{"formula": "MgHgS2", "sg": "P-4m2", "case": "(001) surface, ending in half a plane of Hg over S", "xc": "r2SCAN meta-GGA", "outward relaxation of surface Hg atoms relative to the slab center [Å]": -1.23}